- Cu2Ta3S6 (space group Cmc21): r²SCAN formation energy -1.0 eV/atom
- LaIr2Ga2 (space group I4/mmm): r²SCAN formation energy -0.8 eV/atom
- FeCuSb (space group P4/nmm): r²SCAN formation energy 0.0 eV/atom
- C16H20MnN2O18 (space group P-1): r²SCAN+U+rVV10 formation energy -0.7 eV/atom
- Rb4U3Se10 (space group I4/mmm): r²SCAN+rVV10 formation energy -1.4 eV/atom
- Rb3PbCl5 (space group Pnma): r²SCAN+rVV10 formation energy -2.0 eV/atom
- Nb2CuIn (space group P4/mmm): r²SCAN formation energy 0.0 eV/atom
- MgI2·H2O (space group Pnma): r²SCAN+rVV10 formation energy -1.2 eV/atom
- Zr3Ni2Rh2As4 (space group Pm): r²SCAN formation energy -0.9 eV/atom
- Na2CaLuF8 (space group I-4m2): r²SCAN formation energy -3.5 eV/atom
- CsPuIrO6 (space group C2/m): r²SCAN formation energy -1.9 eV/atom
- Sc4RuCu3 (space group P4/mmm): r²SCAN formation energy -0.4 eV/atom
- K2SmBiSe4 (space group P2/m): r²SCAN+rVV10 formation energy -1.5 eV/atom
- Y3GeTe2 (space group C2/c): r²SCAN+rVV10 formation energy -1.5 eV/atom
- LaAu2GaSi (space group P4/nmm): r²SCAN formation energy -0.8 eV/atom
- K4CrBr6 (space group C2/c): r²SCAN+U+rVV10 formation energy -1.7 eV/atom
- La2TiRh3Ge4 (space group P-4m2): r²SCAN formation energy -0.9 eV/atom
- Li2CaEuF8 (space group I-4): r²SCAN formation energy -3.4 eV/atom
- La2PtAs (space group Cmcm): r²SCAN+rVV10 formation energy -1.5 eV/atom
- Ge4Te9 (space group Pca21): r²SCAN+rVV10 formation energy 0.0 eV/atom
- V12ZnGe3 (space group Pmmm): r²SCAN formation energy -0.3 eV/atom
- Y2Ru2In (space group P4/mbm): r²SCAN formation energy -0.4 eV/atom
- K2InAs2 (space group C2/m): r²SCAN+rVV10 formation energy -0.5 eV/atom
- HfNbMnCo (space group F-43m): r²SCAN formation energy -0.1 eV/atom